Calculated properties

| Crystal | Space group | System | Method | Result | measured |
|---|---|---|---|---|---|
| W2Ta3Ni | Cm | - | MACE-MPA-0 (machine-learned potential) | lowest optical phonon at the zone centre (negative if imaginary) -33.39 cm⁻¹ | - |
| WPd8 | I4/mmm | - | PBEsol | lowest optical phonon at the zone centre (negative if imaginary) 112.1 cm⁻¹ | - |
| LaIrGaSi | Cmcm | - | PBEsol | lowest optical phonon at the zone centre (negative if imaginary) 63.36 cm⁻¹ | - |
| SiO2 | I41/amd | -1% uniaxial strain along [100] | r²SCAN | lowest optical phonon at the zone centre (negative if imaginary) -42.47 cm⁻¹; mean electronic relative permittivity 1.820; long-wavelength refractive index (mean over directions) 1.349 | unstrained SiO2 (amorphous): electronic permittivity = 2.15 (high-frequency dielectric constant), refractive index = 1.458 (visible) |
| HgPt5Pd2 | I4/mmm | - | MACE-MPA-0 (machine-learned potential) | lowest optical phonon at the zone centre (negative if imaginary) 67.67 cm⁻¹ | - |
| Rh2SiAs | Pmc21 | - | MACE-MPA-0 (machine-learned potential) | lowest optical phonon at the zone centre (negative if imaginary) 77.15 cm⁻¹ | - |
| AlTaNi2 | P4/mmm | - | PBEsol | lowest optical phonon at the zone centre (negative if imaginary) 142.8 cm⁻¹ | - |
| BaCa2Zn2Ga2 | R-3m | - | PET-OMat-S (machine-learned potential) | lowest optical phonon at the zone centre (negative if imaginary) 51.69 cm⁻¹ | - |
| TiCo2Sn | P4/mmm | -0.5% biaxial strain in the (001) plane | MACE-MPA-0 (machine-learned potential) | lowest optical phonon at the zone centre (negative if imaginary) 126.6 cm⁻¹ | - |
| LaTlInAsSe4 | P2/m | - | PET-MAD-S 1.6 (machine-learned potential) | lowest optical phonon at the zone centre (negative if imaginary) -122.0 cm⁻¹ | - |
| C7H13Cl2N | P212121 | at 0.5 GPa | PET-OMAD-S+D3(BJ) (machine-learned potential) | lowest optical phonon at the zone centre (negative if imaginary) 10.88 cm⁻¹ | - |
| Pb4CdS5 | Immm | - | PET-OMat-S (machine-learned potential) | lowest optical phonon at the zone centre (negative if imaginary) -55.75 cm⁻¹ | - |
| Ca4NiS6 | R-3c | - | PET-OMAD-S (machine-learned potential) | lowest optical phonon at the zone centre (negative if imaginary) 47.01 cm⁻¹ | - |
| C2N2O6S2 | C2/c | at 3 GPa | rVV10 | lowest optical phonon at the zone centre (negative if imaginary) 68.79 cm⁻¹ | - |
| BaHfPb2O6 | P4mm | - | MACE-MPA-0 (machine-learned potential) | lowest optical phonon at the zone centre (negative if imaginary) -75.02 cm⁻¹ | - |
| Co4RhAl5 | P4/mmm | - | MACE-MPA-0 (machine-learned potential) | lowest optical phonon at the zone centre (negative if imaginary) 91.29 cm⁻¹ | - |
| Fe7Ni2 | P-3m1 | - | PET-OMat-S (machine-learned potential) | lowest optical phonon at the zone centre (negative if imaginary) 119.2 cm⁻¹ | - |
| Ta5Au3 | P4/mmm | - | HSE06 | lowest optical phonon at the zone centre (negative if imaginary) 40.09 cm⁻¹ | - |
| UBi2O6 | P-3m1 | - | PBEsol | lowest optical phonon at the zone centre (negative if imaginary) 65.61 cm⁻¹; mean electronic relative permittivity 7.836; long-wavelength refractive index (mean over directions) 2.799; birefringence (extraordinary less ordinary index) -0.024 | - |
| Ti5Co6Ni | Immm | - | MACE-MPA-0 (machine-learned potential) | lowest optical phonon at the zone centre (negative if imaginary) 101.0 cm⁻¹ | - |
| TiRu6Al | Pmm2 | - | PET-OMat-S (machine-learned potential) | lowest optical phonon at the zone centre (negative if imaginary) 89.56 cm⁻¹ | - |
| SnGeSe4 | P-42c | - | r²SCAN | lowest optical phonon at the zone centre (negative if imaginary) 51.11 cm⁻¹ | - |
| SrLuFe2O5 | P4/mmm | - | PBEsol | lowest optical phonon at the zone centre (negative if imaginary) 75.63 cm⁻¹ | - |
| BeZn4Se5 | I-4 | - | PET-OMAD-S (machine-learned potential) | lowest optical phonon at the zone centre (negative if imaginary) 78.65 cm⁻¹ | - |